DFT results

[PBEsol+SOC] AlB2-type PuB2 [P6/mmm], +1% uniaxial strain along [0001] (remark: not the ground state): net moment = 1.0 μB per atom
[DFT (PBEsol)] Na2Ba2UO2S4 [P-1], +1.2% [001] uniaxial strain (remark: doubtful): mean electron mass = 6.34 electron masses
[DFT (PBEsol)] Pd2CrTe4 [C2/m], spins up-up-down-down: net moment = 0.0 μB per atom
[DD-RSH-CAM] MgHg2ZnTe4 [P-4m2], -1% [001] uniaxial strain: theoretical smallest direct gap = 1.333 eV